Simulation summary

cubic PdSnSe (P2₁3, cubic) by DFT (r2SCAN) => calculated band gap 0.00 eV
trigonal Ba₃CaU₂O₉ (P3̄m1, trigonal) by hybrid DFT (HSE06) => calculated band gap 3.83 eV
Y3MgAlS7 (P63) by hybrid DFT (HSE06) => calculated band gap 3.52 eV
KTlI2 (R-3m) by hybrid DFT (HSE06) => calculated band gap 3.75 eV
tetragonal BaAg₆Si₂ (P4/mmm, tetragonal) by hybrid DFT (HSE06) => calculated band gap 0.00 eV
Na2ScCrS4 (P2/m) by hybrid DFT (HSE06) => calculated band gap 2.37 eV
Ca3La2PuN6 (C2/m) by hybrid DFT (HSE06) => calculated band gap 1.67 eV
TaRuS4 (Pmn21) by hybrid DFT (HSE06) => calculated band gap 0.00 eV
orthorhombic K₃CrO₄ (potassium hypochromate) (Fmm2, orthorhombic) by r2SCAN+U => calculated band gap 0.71 eV
monoclinic MgIr₂ (C2/m, monoclinic) by hybrid DFT (HSE06) => calculated band gap 0.00 eV
orthorhombic Mn₃TeO₈ (Cmc2₁, orthorhombic) by hybrid DFT (HSE06) => calculated band gap 2.72 eV
monoclinic Rb₂Cu₂MnTe₄ (C2/m, monoclinic) by hybrid DFT (HSE06) => calculated band gap 0.00 eV